Simulation summary

Task: estimate the DFT (r2SCAN) result for tetragonal CsTa8B2Te8 (P4/m, #83).
Answer: elastic shear modulus 13 GPa and Young's modulus 35 GPa

Q: What does DFT (PBEsol) give for trigonal ZnSnP2 (P-3m1, #164)?
A: The net magnetization is 0.00 μB/atom.